{"compound": "(V_O + 2H) defect near the interface of amorphous HfO₂ with a WS₂ monolayer", "system": "1.1 Å into the amorphous HfO2 from interface 1", "method": "r2SCAN+rVV10", "remark": "one site in one model; a metastable level in HSE06; the same calculation in HSE06 missed its lab check", "trap level Et(+1/0) measured from EV of the WS₂ monolayer [eV]": 0.98}